DFT results

Compound & Case & Theory & Remark & Result \\
\hline
SiH$_{2}$I$_{2}$* → SiHI$_{2}$* + H* step on Si-terminated NiSi$_{2}$(111) at a CO precoverage of 7.8 nm⁻² & surface cell area 1.15 nm² & r2SCAN+rVV10//rev-vdW-DF2 & the same calculation in rev-vdW-DF2 missed its lab check on clean surfaces' barriers; the surface itself rearranges; the layer rearranges into a lower form than its reference; the layer has a lower arrangement that the search missed; counts from the reactant's rearranged layer; the top may be too high, as its layer is in a higher form than the reactant's; the layer is metastable & barrier height from the adsorbed reactant to the transition state 1.03 eV \\
dissociation of adsorbed PF$_{2}$ into adsorbed PF and F on Rh(100) & - & optB88-vdW//rev-vdW-DF2 & the same calculation in rev-vdW-DF2 missed its lab check & barrier height from the adsorbed reactant to the transition state 0.43 eV \\
reaction Ti(N(CH3)2)3(Cp)* → Ti(CH3NCH2)(N(CH3)2)2(Cp)* + H* on Si-terminated C54-TiSi2(111) precovered with 3.3 N(CH3)2 per nm² & surface cell area 1.82 nm² & optB88-vdW//rev-vdW-DF2 & the same calculation in rev-vdW-DF2 missed its lab check on clean surfaces' barriers; the surface itself rearranges & barrier height from the adsorbed reactant to the transition state 1.38 eV; saddle-point energy with respect to the gaseous reactant 0.42 eV \\
surface reaction HCOOH_ads → COOH_ads + H_ads on Ru(0001) with 2.9 × 10¹⁴ cm⁻² of preadsorbed PF$_{3}$ & surface cell area 1.02 nm² & r2SCAN+rVV10//rev-vdW-DF2 & the same calculation in rev-vdW-DF2 missed its lab check on clean surfaces' barriers & barrier height from the adsorbed reactant to the transition state 0.22 eV; reverse activation barrier from the separately adsorbed products 0.94 eV; ΔE$_{TS}$ relative to the clean surface (gas-phase reference for both) 0.04 eV \\